Calculated properties

Sr2Zn2GeSn in P-6m2, no. 187, (11-20) facet, film 6.7 angstroms in thickness by LDA → electronic density of states near the Fermi level (within about 0.2 eV) 0.551 states/eV per atom
HfPtPd2 in I4/mmm, no. 139, (100) facet, film 9.9 angstroms in thickness by PET-OMat-S (machine-learned potential) → surface energy per unit area 1.88 J m⁻²
CsCuC2 in P42/mmc, neutral Cu vacancy, 32-atom cell by r²SCAN → mean radial displacement of the defect's first coordination shell (positive outward) -0.012 Å, largest displacement magnitude among host-lattice atoms 0.116 Å
Mg2Y3Sc in P4/mmm, no. 123, neutral Y-on-Sc antisite (Y_Sc), 54 atoms per supercell, pure elements as reference by SevenNet-0 (machine-learned potential) → E_form 0.00 eV
CGeSi3 in Imm2, no. 44 by r²SCAN → cell parameter a 3.530 Å, cell length b 17.75 Å, length of lattice vector c 5.079 Å, theoretical density 3.524 g cm⁻³, mean nearest-neighbor separation 2.060 Å, average distance d_avg from C to the 4 nearest atoms 1.977 Å
Ca4CdHg3Ge4 in I-42m, no. 121 by LDA → calculated energy gap 0.00 eV
MgZr3Co2 in P4/mmm, no. 123, (101) facet, film 5.9 angstroms in thickness by HSE06 (remark: doubtful) → work function 3.67 eV
ordered Zr0.75Ti0.25O2 in I-42m, no. 121, neutral Zr monovacancy (V_Zr) (8-fold site), 24 atoms per supercell, pure elements as reference by HSE06 (remark: doubtful: it includes the strain energy of another functional's geometry) → E_form 17.94 eV
Fr2VOF5 in I4mm, no. 107 by PBEsol → lowest zone-centre optic mode frequency (negative when imaginary) 43.21 1/cm
GeS2 in I-42d, no. 122 by HSE06 → calculated largest eigenvalue gap in the neighborhood of the Fermi level 3.789 eV, calculated energy separation between the highest filled and lowest empty states 3.789 eV [experiment: GeS2 (phase not stated): band gap = 3.4 eV]
MgSc2GeO6 in R3, Sb substituting for Ge, 25% Sb by PBEsol → total magnetization of the cell 1 Bohr magnetons, maximum local spin moment 0.190 Bohr magnetons
Ag9Cu in Pmmm, no. 47, (110) facet, film 4.6 angstroms in thickness by HSE06 → work function 4.54 eV